First-principles data

Compound & Symmetry & System & Method & Atomic volume [Å³/atom] \\
\hline
CdSbP & P3m1 & - & optB88-vdW & 25.0 \\
AlB4P3As2 & R3m & at 3 GPa & revPBE0 & 13.8 \\